Calculated properties

Within PBEsol (partly with r2SCAN force constants) + T-matrix and Boltzmann transport, a vacancy on O's site in β-Ga2O3 (C2/m) (threefold (two tetrahedral Ga neighbors) O site, neutral, 1e20 defects/cm³, averaged over directions) (remark: the same calculation in r2SCAN missed its lab check; probably a little high, from the phonon mesh; a lower structure may have been missed; this charge state may not be the stable one) is found to have a reduction of the lattice thermal conductivity at 300 K of 11 % and an added thermal resistivity at 300 K of 7.1 m K/kW.

O vacancy with added F near the amorphous Al₂O₃/amorphous In₃GaZn₂O₈ interface (0.4 Å into the amorphous Al2O3 from interface 1) was studied in DFT (r2SCAN) (remark: one site in one model; shallow levels aren't counted), where its stable charge across the gap of amorphous In3GaZn2O8 equals 1 e.

Within ωB97M-V/C-PCM//B3LYP-D4, aqueous B-O scission with HF as the etching species (B(OH)₂-OB(OH)₂ cluster for B₂O₃) (3 further explicit waters, etchant at 1 mol/L, associative path) (remark: this method missed its lab check) is found to have a Gibbs energy of the reactant complex relative to the separated reactants (25 °C) of 24.8 kJ/mol, a Gibbs energy of the first transition state relative to the separated reactants (B-F forms and H transfer, 25 °C) of 51.4 kJ/mol, a Gibbs energy of the first intermediate relative to the separated reactants (adduct, 25 °C) of 25.7 kJ/mol, a Gibbs energy of the second intermediate relative to the separated reactants (adduct, 25 °C) of 34.9 kJ/mol, a Gibbs energy of the third transition state relative to the separated reactants (B-O breaks, 25 °C) of 32.5 kJ/mol and a Gibbs energy of the product complex relative to the separated reactants (25 °C) of 14.9 kJ/mol.

Within B3LYP-D4/C-PCM with no outer waters, [In(C₂F₃O₂)(H₂O)₅]2+ in water (octahedral, singlet, ligand bound by 1 carboxyl O; ligand, in any protonation state: trifluoroacetate) is found to have a bond length from In to the ligand's carboxyl O of 2.156 Å, a shortest bond length from In to water of 2.193 Å and a longest bond length from In to water of 2.211 Å.

the gas-phase reaction Ge(OEt)4 + H2S → Ge(OEt)3(SH) + EtOH was studied in transition-state theory on ωB97M(2)//PBE0-D3(BJ) (remark: not checked against measurements; the barrier from the reactants' complex may be much higher), where its log10 of the rate per molecule in s⁻¹ under 100 Pa of the co-reactant (200 °C) equals -6.9, its log10 of the rate per molecule in s⁻¹ under 100 Pa of the co-reactant (300 °C) equals -5.3 and its log10 of the rate per molecule in s⁻¹ under 100 Pa of the co-reactant (400 °C) equals -4.2.

Within transition-state theory on rev-vdW-DF2//r2SCAN+rVV10, the reaction [C2H5O]* + Ru(tmm)(CO)3 → [C2H5O]Ru(tmm)(CO)2* + CO (Ru(tmm)(CO)3 = tricarbonyl(trimethylenemethane)ruthenium) at a full inhibitor layer of ethanol (bound by EtOH → C2H5O* + ½ H2; 4.2 per nm²), less one molecule per cell, on bare Pt(111) surface (1.67 nm² cell, gas at 10 Pa) (remark: not checked against measurements; with estimated vibrations) is found to have a log10 of the rate constant of the reaction from the adsorbed state in s⁻¹ (250 °C) of -5.0.

fcc copper (r2SCAN structure) was studied in HSE06 + Boltzmann transport with a constant mean free path (remark: the same calculation in r2SCAN missed its lab check), where its apparent carrier density from the size of the mean Hall coefficient at 295 K equals 16.7 ×10²² cm⁻³ and its Hall mobility at 295 K per nm of mean free path equals 0.569 cm²/(V s).

Ta substituting for one Ru atom 2.3 Å beneath the stepped Ru(101̄5) surface was studied in BEEF-vdW on rescaled rev-vdW-DF2 geometries (remark: the same calculation in rev-vdW-DF2 missed its lab check on pure metals), where its substitution energy (Ta taken from solid Ta, Ru returned to solid Ru) equals -1.19 eV and its segregation energy (from the like site 3.9 Å deep, negative if this site is favored) equals -0.28 eV.